quartz (silicon dioxide) [#154], Cr_{Si}, charge -2, spin 2, about C2 symmetry, nucleus: O with 1 Si at 1.55 Å and 1 Cr at 1.97 Å, 1.97 Å from the atom with the most spin, mean of 2 alike
functional: hybrid DFT (HSE06)
smallest-magnitude principal value of the ¹⁷O hyperfine tensor: 0.72 MHz
intermediate-magnitude principal value of the ¹⁷O hyperfine tensor: -0.79 MHz
largest-magnitude principal value of the ¹⁷O hyperfine tensor: -2.63 MHz
core correction A1c to the ¹⁷O Fermi-contact hyperfine coupling: 0.82 MHz

monoclinic hafnium dioxide [#14], Co_{i}, charge +2, spin 1/2, about Ci symmetry, nucleus: O with 1 Co at 1.89 Å and 3 Hf at 2.15 to 2.22 Å, 1.89 Å from the atom with the most spin, mean of 2 alike
functional: hybrid DFT (HSE06)
smallest-magnitude principal value of the ¹⁷O hyperfine tensor: -0.87 MHz
intermediate-magnitude principal value of the ¹⁷O hyperfine tensor: -1.57 MHz
largest-magnitude principal value of the ¹⁷O hyperfine tensor: 4.78 MHz
core correction A1c to the ¹⁷O Fermi-contact hyperfine coupling: -2.85 MHz